DFT results

NiAl [No. 221], (110)[1-10] shear loading, all other σ<sub>ij</sub> = 0 / r²SCAN (remark: not checked against measurements; in r2SCAN an instability sets in before the peak) / shear strain (engineering) at peak stress 56 %
the reaction Mo(HBr)(NH)Br* → Mo(NH)Br* + HBr* on Mo/N-terminated β-Mo2N(001) / RPBE//rev-vdW-DF2 (remark: the program warned about an electronic state) / activation barrier relative to the adsorbed reactant 0.79 eV
third intermediate (INT3) in the aqueous hydrolysis of the Si-O bond of SiF<sub>3</sub>-OSi(OH)<sub>3</sub>, a cluster model of SiO<sub>2</sub>, 6 further explicit waters, in pure water, associative path; at this point: adduct / ωB97M-V/SMD//B3LYP-D4 / WBI of the Si–O bond to the leaving group 0.38 / IAO atomic charge at the Si centre 2.02 e / intrinsic atomic orbital (IAO) charge of the departing oxygen -0.87 e
amorphous InGaZnO_x (In/Ga/Zn molar ratio 3/1/2), Ga atom (bonded to 4 O; 3.95 Å from the defect) at an O vacancy holding two H (charge +2; as one H on metal and a hydroxyl; the missing O was bonded to 1 In and 2 Zn; nearest metals Zn at 1.9 Å, Zn at 2.0 Å, In at 2.1 Å, In at 3.3 Å and Ga at 3.4 Å) / LAK on r2SCAN geometries (remark: such values missed their lab check; a learned potential made the glass) / ⁷¹Ga C_Q 14.4 MHz
a free-standing (0001) film of 6 cation layers cut from hexagonal (P-3m1) La2O3, indexed on a 3.9 × 3.9 × 6.1 Å cell, 2×2 cell, bare, doped with 1 Y for La per 53 Å² cell, dopants in the middle layers / r2SCAN+rVV10 (remark: not checked against measurements) / solution energy (taking up bixbyite Y2O3 and giving off hexagonal La2O3) 0.349 eV per Y / absolute value of the change in the vacuum potential jump on dopant incorporation 0.12 eV
ordered Hf<sub>0.5</sub>Zr<sub>0.5</sub>O<sub>2</sub> [No. 7], C<sub>O</sub>-Ga<sub>Hf</sub> pair, polar orthorhombic phase, Hf and Zr in alternate (001) planes, charge 0, spin 1/2, on the O site with 2 Hf and 1 Zr at a mean 2.11 Å, about C1 symmetry, nucleus: C with 1 O at 1.44 Å, 1 Ga at 1.90 Å and 1 Zr at 2.31 Å, part of the defect and with the most spin / r2SCAN on HSE06 geometries (remark: this charge is never the stable one; in a test radical the isotropic part was over 25% off the all-electron value) / isotropic ¹³C hyperfine coupling constant 166 MHz / dipolar ¹³C hyperfine coupling constant T (A∥ = a<sub>iso</sub> + 2T) 72.2 MHz
adsorbate-free Ni(111), etch step NF3(g) → 2 F (each on 3 Ni) + NF (on 3 Ni) (NF3 breaking its N-F bond), periodic surface cell, 0.83 nm² in area / rev-vdW-DF2//r2SCAN+rVV10 (remark: not checked against measurements) / activation barrier relative to the adsorbed state 0.02 eV / transition state energy with respect to the separated reactants -0.24 eV / E<sub>b</sub>,rev 4.70 eV / overall activation barrier (maximum energy increase from any state to a subsequent one) 0.02 eV
second intermediate in the aqueous cleavage of the Hf-O bond of Hf(OSiH3)2(OH)-OSiH3 (a cluster model of a silicate of Hf) by H3PO4, 3 further explicit waters, etchant at 1 mol/L, a path on which the metal first binds the new group; at this point: with the bond whole and a new group other than water on the metal / B3LYP-D4/C-PCM / Hf(central)–O(leaving) bond length 2.252 Å